First-principles data

Calculations on TiCrIrZn (F-43m, #216) (FM configuration) with DFT (PBEsol) yield a calculated energy gap of 0.00 eV.